Computed values

Crystal & Space group & Case & Functional & Remark & Result \\
\hline
wurtz-stannite MgCu$_2$SiSe$_4$ & - & Pd$_\text{Cu}$, site fraction 1/8 & HSE06 hybrid DFT & doubtful & theoretical largest energy gap near the Fermi level 1.175 eV \\
Ga$_6$P$_2$As$_3$Sb & Pm & - & SOGGA & - & theoretical largest energy gap near the Fermi level 0.256 eV; theoretical energy gap between occupied and unoccupied states 0.256 eV \\
AgBiSF$_2$ & Cmcm & - & HSE06 hybrid DFT & - & theoretical largest energy gap near the Fermi level 3.261 eV; theoretical energy gap between occupied and unoccupied states 3.261 eV \\
ZrGeO4 & I41/a & - & PBEsol+U & - & theoretical largest energy gap near the Fermi level 3.928 eV; theoretical energy gap between occupied and unoccupied states 3.928 eV \\
RbMgCrF$_6$ & P312 & - & HSE06 hybrid DFT & - & theoretical largest energy gap near the Fermi level 5.960 eV; theoretical energy gap between occupied and unoccupied states 5.960 eV; largest local magnetic moment (spin contribution) 2.588 Bohr magnetons \\
Cs$_2$TaSI$_5$ & I4mm & - & HSE06 hybrid DFT & - & theoretical largest energy gap near the Fermi level 1.853 eV; theoretical energy gap between occupied and unoccupied states 1.853 eV \\
Ba$_2$SrTeO$_6$ & R$\bar{3}$ & Na$_\text{Ba}$, site fraction 1/8 & HSE06 hybrid DFT & - & theoretical largest energy gap near the Fermi level 4.940 eV; theoretical energy gap between occupied and unoccupied states 0.000 eV; total spin moment m$_s$ of the cell 1 Bohr magnetons; largest local magnetic moment (spin contribution) 0.068 Bohr magnetons \\
SrSi$_7$P$_{10}$ & P1 & Te$_\text{P}$ (site 10 of 10), dopant: Te, 10% & HSE06 hybrid DFT & - & theoretical largest energy gap near the Fermi level 0.865 eV; theoretical energy gap between occupied and unoccupied states 0.000 eV \\